Formula, Case, Method, Remark, Result
aqueous cleavage of the Si-Si bond of Si(OSiH3)(SiH3)(OH)-SiH3 (a cluster model of silicon with oxygen) by HF, "3 extra explicit H2O, [etchant] = 1 M, associative pathway", LC-ωPBE-D3(BJ)/SMD//B3LYP-D4, this method missed its lab check; the change with temperature is unreliable, log10(k_Eyring/s⁻¹) per bond at 80 °C with 1 mol/L etchant -2.0
aqueous reaction between HF and SiCl(OH)₂-Cl that breaks the Si–Cl bond, "3 extra explicit H2O, [etchant] = 1 M, associative pathway", PBE0-D3(BJ)/SMD//B3LYP-D4, this method missed its lab check; the change with temperature is unreliable, log10(k_Eyring/s⁻¹) per bond at 80 °C with 1 mol/L etchant 4.4
"aqueous In-O scission with H₂O₂ as the etching species (no O-O cleavage, In(OH)₂(H₂O)-OIn(OH)₂(H₂O) cluster for In₂O₃)", "with 3 extra explicit water molecules and 1 M etchant, route where the new group first attaches to the metal", ωB97M-V/C-PCM//B3LYP-D4, "this method missed its lab check; the change with temperature is unreliable; the metal has fewer neighbors than in many solids, so may react far more easily than its film; the metal may hold too few waters; ωB97M-V's barriers on metals are below measured ones; forms with a further bridge, which can be much lower, were left out", log10(k_Eyring/s⁻¹) per bond at 80 °C with 1 mol/L etchant 5.6
Zr–N bond cleavage in Zr(OH)₃-NH₂ (a cluster model of the oxidized zirconium nitride surface) by F⁻ in aqueous solution, "with 3 extra explicit water molecules and 1 M etchant, route where the new group first attaches to the metal", DLPNO-CCSD(T)/CBS//B3LYP-D4 plus ωB97M-V/SMD solvation, "this method missed its lab check; the change with temperature is unreliable; the metal has fewer neighbors than in many solids, so may react far more easily than its film; the metal may hold too few waters; ωB97M-V's barriers on metals are below measured ones", log10(k_Eyring/s⁻¹) per bond at 80 °C with 1 mol/L etchant 6.4
the aqueous cleavage of the B-O bond of B(OH)F-OSi(OH)3 (a cluster model of borosilicate glass) by HF2⁻, "3 further explicit waters, etchant at 1 mol/L, associative path", LC-ωPBE-D3(BJ)/SMD//B3LYP-D4, this method missed its lab check; the change with temperature is unreliable, log10(k_Eyring/s⁻¹) per bond at 80 °C with 1 mol/L etchant 3.3
aqueous cleavage of the Si-H bond of Si(SiH3)3-H (a cluster model of silicon) by OH⁻ with N(CH3)4⁺, "microsolvated by 3 additional H2O, c(preassociated etchant) = 1 mol/L, associative path", r²SCAN-D4/SMD//B3LYP-D4, this method missed its lab check; the change with temperature is unreliable, log10 of the reaction rate per bond in 1/s from the Eyring equation at 80 °C with the preassociated etchant complex at 1 M 1.0
H₃PO₄-promoted hydrolytic cleavage of the Si–O bond of Si(NH₂)(OH)₂-OSiH₃ (a cluster representing silicon oxynitride) in water, "3 extra explicit H2O, [etchant] = 1 M, associative pathway", PBE0-D3(BJ)/SMD//B3LYP-D4, "this method missed its lab check; the change with temperature is unreliable; probably overstates the barrier, as another protonated group would leave first", log10(k_Eyring/s⁻¹) per bond at 80 °C with 1 mol/L etchant 4.1; log10(k_Eyring/s⁻¹) per bond at 160 °C with 1 mol/L etchant 4.9
Si–N bond cleavage by F⁻ in the silicon nitride cluster model Si(NHSiH₃)F₂-NHSiH₃ in aqueous solution, "3 extra explicit H2O, [etchant] = 1 M, associative pathway", DLPNO-CCSD(T)/CBS//B3LYP-D4 plus ωB97M-V/SMD solvation, this method missed its lab check; the change with temperature is unreliable; ωB97M-V's Si-N barriers are far below those from measured etch rates, log10(k_Eyring/s⁻¹) per bond at 80 °C with 1 mol/L etchant 2.0